DFT results

| crystal | space group | theory | remark | enthalpy of mixing ΔH_mix from the P63/mmc end members TiO2 and GeO2 [meV per atom] |
|---|---|---|---|---|
| GeO4Ti | P63mc, No. 186 | HSEsol | doubtful: it includes the strain energy of another functional's geometry | -53.26 |